First-principles data

[the study of a defect (r2SCAN, along one configuration coordinate)] Rb3TlNb4N8 in P212121, Zr on Nb's site: Huang–Rhys parameter S of the defect center = 8.2
[the study of a defect (r2SCAN+rVV10, along one configuration coordinate)] Sr4N2ICl in R-3m, carbon substitutional on nitrogen: Huang–Rhys parameter S of the defect center = 19.8
[r2SCAN+rVV10] RbPrS2 in R-3m, P on S's site: Huang–Rhys parameter S of the defect center = 20.0, emission linewidth at RT = 0.39 eV
[r2SCAN] AlSi38BC38N2 in Pm, scandium substitutional on silicon: Huang–Rhys parameter S of the defect center = 1.7, width of the acceptor-related luminescence band at room temperature = 0.39 eV